Simulation summary

gas-phase dissociative electron attachment e⁻ + Nb(NtBu) → Nb⁻ + NtBu; ωB97M-V//ωB97X-D3(BJ) (remark: not checked against measurements; an atom's spin-orbit lowering may be too small); thermochemical threshold at 0 K 4.34 eV
4H-carborundum, nickel in an interstitial position, most favourable atomic arrangement for each defect charge; r2SCAN (remark: not checked against measurements); diagonal component of the isotropic elastic dipole tensor, P11 = P22 = P33 (charge state 0, positive for lattice expansion) 12.1 eV
gas-phase dissociative ionization e⁻ + MoEtCl4 → MoCl4⁺ + C2H5 + 2 e⁻; r²SCAN-D4//ωB97X-D3(BJ) (remark: not checked against measurements); thermochemical threshold at 0 K 9.49 eV
low-k organosilicate glass (SiCOH) with a 1:3 CH3:Si ratio (Si30C10O55H30 supercell), one NH3 molecule, at rest in the lowest-energy site of one cell, centered 2.8 Å from the nearest atom of the pristine glass, shortest contact H–O 2.44 Å; r²SCAN+rVV10 (remark: the glass is a bond-switching model); total Bader charge of the molecule 0.02 e; greatest distance between bonded atoms of the molecule 1.021 Å; largest single-atom displacement of the glass network 0.37 Å; glass strain energy 0.02 eV
CH2C(O)CHC(CH)O* + O* -> CH2C(O)CHC(C)O* + OH* on Rh (211); rev-vdW-DF2; C-H bond length in the transition state (breaking bond) 1.35 Å; length of the forming H-O bond in the transition state 1.27 Å; TS imaginary mode frequency with a frozen slab (absolute value) 1482 cm^-1; net Bader charge on the adsorbate in the activated complex -1.57 e; E_ZPE(TS) − E_ZPE(IS) -0.15 eV
the reaction SiH2* → SiH* + H* on Co(0001); harmonic transition-state theory on r²SCAN+rVV10//rev-vdW-DF2 (remark: the same calculation in rev-vdW-DF2 missed its lab check on barriers; no saddle was found on the path); log10 kf(200 °C) in s⁻¹ 9.2; log10 kf(300 °C) in s⁻¹ 10.1; log10 kf(400 °C) in s⁻¹ 10.7; log10(k_rev/s⁻¹) at 300 °C, per site at unit coverages 8.6
Mo(CO)6 adsorbed on the clean C54 TiSi2(001) surface, adsorbed as the whole molecule, 0.64 per square nanometre; rev-vdW-DF2 (remark: not checked against measurements; may include a relaxation of the slab itself; the thin slab distorts; the surface is metastable, as it has a lower form; at best metastable, as a reacted form is lower in r2SCAN+rVV10); energy of adsorption, negative when adsorption is favorable -3.06 eV
the reactant complex of the gas-phase protolysis TaF5 + CH3OH → Ta(CH3O)F4 + HF, singlet; PBE0-D3(BJ)//ωB97X-D3(BJ) (remark: not checked against measurements); H_rel (298 K, separated reactants as zero) -98.2 kJ mol⁻¹
isolated neutral Si–Ga atom pair, lowest state found, impact parameter b = 0, vs. Ecm; scalar-relativistic PBE0 (remark: not checked against measurements); distance of closest approach at 1 eV 1.762 Å; distance of closest approach at 3 eV 1.649 Å; distance of closest approach at 10 eV 1.440 Å; distance of closest approach at 30 eV 1.186 Å; distance of closest approach at 100 eV 0.903 Å; distance of closest approach at 300 eV 0.690 Å
gaseous AlMe2(CH2Ph), name: (benzyl)dimethylaluminium; r²SCAN-D4//ωB97X-D3(BJ); IE_ad 7.35 eV
GaEt3 adsorbed on Si(100)-(2×1), with one F on each dimer atom, coverage 0.85 per nm², intact; r²SCAN+rVV10 (remark: at best metastable, as a reacted form is lower in r2SCAN+rVV10); deformation energy of the surface 0.04 eV; adsorbate distortion energy 0.08 eV; adsorbate-surface interaction energy relative to the deformed fragments -0.74 eV; non-local dispersion part of the adsorption energy -0.44 eV
monoclinic ZrO2 (P21/c), Ti on Zr's site, in its lowest form at each charge; HSE06 (remark: not checked against measurements); relaxation volume (charge state -2, electron reservoir at the VBM) 2.0 Å³; Ω_rel for q = -2 with EF at the conduction-band minimum 3.1 Å³
substitutional nitrogen impurity (N_O) in amorphous InGaZnO4, O site, d(O–Zn) = 1.92, 1.95, 2.22 Å and d(O–In) = 2.09 Å in the defect-free cell; HSE06 (remark: a learned potential made the glass; not checked against measurements, and a related check on crystals missed; a single hole may be bound too weakly; one site in one model); effective correlation energy U 0.40 eV
saddle point for the gas-phase IrCl(CO)3 + SiH4 → Ir(SiH3)(CO)3 + HCl silylation reaction, singlet pathway, elementary step 2 of 2; ωB97X-D3(BJ); Ir–Cl distance (bond broken in the reaction) 2.59 Å; Mayer bond order of the reaction's scissile Ir–Cl bond 0.34; H–Si distance (bond broken in the reaction) 3.80 Å; Mayer bond order of the reaction's scissile H–Si bond 0.00; Ir-Si bond distance (bond that forms during the reaction) 2.37 Å; MBO of the Ir–Si bond that forms in the reaction 0.87
reactant-side complex (gas-phase oxidative addition, Ru(CH2CHCHCH2)(CO)2 + Si2H6 → Ru(CH2CHCHCH2)(SiH3)2(CO)2), singlet spin state; PW6B95-D3(BJ)//ωB97X-D3(BJ) (remark: not checked against measurements); H_rel (298 K, separated reactants as zero) -110.1 kJ mol⁻¹
NH2 on the 0.5 ML threefold-O (2×1) precovered W(110) surface, adsorbed as the whole molecule, 0.88 per square nanometre; r²SCAN+rVV10; deformation energy of the surface 0.20 eV; adsorbate distortion energy 0.02 eV; adsorbate-surface interaction energy relative to the deformed fragments -3.91 eV; non-local dispersion part of the adsorption energy -0.19 eV; change in zero-point energy upon adsorption 0.21 eV; highest harmonic vibrational frequency of the adsorbate 3501 cm^-1